| Crystal | Case | Method | Remark | C_Q (e²qQ/h) of ⁷¹Ga [MHz] |
|---|---|---|---|---|
| amorphous InGaZnO4 (cooled at 3 K/ps) | Ga atom (bonded to 4 O at 1.83 to 1.98 Å), defect-free, quenched sample 3 | r²SCAN with semicore states | such values missed their lab check; a learned potential made the glass | 23.8 |